crystal  symmetry  case  functional  remark  net spin on the atom (in its Voronoi cell) [electrons]
diamond cubic elemental silicon  No. 227  substitutional Mg atom, charge 0, spin 1, about C3v symmetry, nucleus: Mg with 4 Si at 2.49 to 2.61 Å, part of the defect, 2.58 Å from the atom with the most spin  DD-PBE0 on HSE06 geometries  -  0.200
4H-carborundum  -  P substituting for Si paired with the C self-interstitial, 4H polytype, charge 0, spin 1/2, on the hexagonal site of Si, about Cs symmetry, nucleus: Si with 4 C at 1.83 to 1.89 Å, 3.62 Å from the atom with the most spin, mean of 2 alike  PBEsol on HSE06 geometries  -  0.004
baddeleyite-type hafnium(IV) oxide  -  Ni in an interstitial position, charge -1, spin 1/2, about C1 symmetry, nucleus: Hf with 7 O at 2.10 to 2.29 Å and 1 Ni at 2.61 Å, 2.61 Å from the atom with the most spin  DD-PBE0 on HSE06 geometries  this charge is never the stable one  0.034
corundum (aluminum(III) oxide)  -  Si substituting for Al paired with H in an interstitial position, charge +1, spin 1/2, about C1 symmetry, nucleus: O with 1 Si at 1.84 Å, 3 Al at 1.91 to 2.01 Å and 1 H at 2.06 Å, 2.06 Å from the atom with the most spin  r²SCAN on HSE06 geometries  this charge is never the stable one  0.043
zinc-blende SiGe  -  P substituting for Ge paired with a Si vacancy defect, an ordered alloy, charge -2, spin 1/2, about Cs symmetry, nucleus: P with 3 Si at 2.30 Å, part of the defect, 3.66 Å from the atom with the most spin  r²SCAN on HSE06 geometries  -  0.006
alpha-quartz silicon(IV) oxide  -  C substituting for Si, charge -1, spin 1/2, about C1 symmetry, nucleus: Si with 4 O at 1.61 to 1.63 Å, 2.65 Å from the atom with the most spin  DD-PBE0 on HSE06 geometries  this charge is never the stable one  0.004
beta-trisilicon tetranitride  No. 176  Fe in an interstitial position, charge -2, spin 1, about Cs symmetry, nucleus: Si with 4 N at 1.71 to 1.74 Å, 3.69 Å from the atom with the most spin, mean of 2 alike  r²SCAN on HSE06 geometries  -  -0.001